First-principles data

hydroxylated monoclinic ZrO2(-111), with 4.5 bridging OH per nm², I atom (no bond to the surface; accepting 3 H bonds from O) of reacted SiH2I2 (split into SiH2 (on O and Zr), I (on Zr) and I (with no bond to the surface)), coverage 0.75 per nm² by PBEsol ΔSCF on r2SCAN+rVV10 geometries (remark: its lab check passed, but had no case like this; other products may be lower) -> binding energy Eb of the iodine 3d5/2 level with respect to the vacuum level of the surface without adsorbates (calibrated to one measured line) 622.91 eV
the gas-phase ligand exchange TaCl5 + Zn(C2H5)2 → Ta(C2H5)Cl4 + Zn(C2H5)Cl by ωB97X-D3(BJ) -> Ta–Cl bond distance (reacting bond, first reactant) 2.27 Å, MBO of the reacting Ta–Cl bond in reactant 1 1.22, Hirshfeld partial charge on the Ta atom of the first reactant 0.61 e, internuclear distance of the reacting Zn–C bond in the second reactant 1.96 Å, BO_Mayer(Zn–C) of the reacting bond in reactant 2 0.97, Zn Hirshfeld charge (reactant 2) 0.48 e
amorphous indium gallium zinc oxide with an atomic ratio of In:Ga:Zn = 4:2:3, In atom (bonded to 6 O at 2.13 to 2.35 Å), pristine, quenched model 5 by LAK on r2SCAN geometries (remark: such values missed their lab check, which had only other elements; a learned potential made the glass) -> ¹¹⁵In quadrupolar coupling constant C_Q -145 MHz
amorphous In-Ga-Zn oxide (In:Ga:Zn = 2:1:1), O atom (bonded to 1 In, 1 Ga and 1 Zn; 2.93 Å from the defect) at interstitial H (charge -1; as H on metal; nearest metals Ga at 1.7 Å, Ga at 1.7 Å, Ga at 2.8 Å, Ga at 3.1 Å and Zn at 3.3 Å) by r²SCAN (remark: such values missed their lab check; a learned potential made the glass; usually not the lowest form at this charge) -> ¹⁷O quadrupole coupling constant (C_Q) 5.10 MHz, electric field gradient asymmetry parameter 0.32
gaseous Ru(PhEt)(chd)⁻, doublet, anion of: (1,3-cyclohexadiene)(ethylbenzene)ruthenium by ωB97X-D3(BJ) (remark: the ion is at best metastable) -> ZPE 7.638 eV
amorphous TiO2 film surface with an areal OH density of 4.1/nm², MoCl5 adsorbed on a full inhibitor layer of aniline (bound by aniline + OH* → C6H6N* + H2O; 2.7 per nm²), less one molecule per cell,, 1.46 nm² supercell by rev-vdW-DF2//r2SCAN+rVV10 (remark: not checked against measurements; one patch of a glass that a learned potential made) -> molecular adsorption energy (negative if bound) -1.55 eV
gaseous ReO2Me, name: methyldioxorhenium by ωB97M-V//ωB97X-D3(BJ) -> IE_v 9.35 eV
pristine ruthenium (0001) substrate, surface Ru atom (bonded to H and 9 Ru; level with the adsorbate-free surface's top heavy atom; one of 4 alike) beside reacted Mo(C6H6)2 (split into C12H10Mo (on Ru) and 2 × H (on Ru)), θ = 0.99 nm⁻² by PBEsol ΔSCF on r2SCAN+rVV10 geometries (remark: its lab check passed, but had no case like this; other products may be lower) -> Ru 3d5/2 core-electron binding energy (CEBE) from EF on a scale anchored to one measured line 279.67 eV, Ru 3d5/2 chemical shift referenced to the substrate's own Ru 3d5/2 line -0.32 eV